Calculated properties

Crystal; Symmetry; Functional; Remark; Maximum zone-center phonon frequency (no LO-TO splitting) [cm-1]
Sn₂SSe; R3̄m; GGA-PBE; without LO-TO splitting; 180
BaGa₂ZrO₆; P4/mmm; PET-OMat-S (machine-learned potential); without LO-TO splitting; 758
HfTi₂NbSi₈; Amm2; SevenNet-l3i5 (machine-learned potential); without LO-TO splitting; 392
K₂MnCoF₆; P4/mmm; PET-OMat-S (machine-learned potential); "not the ground state; without LO-TO splitting"; 433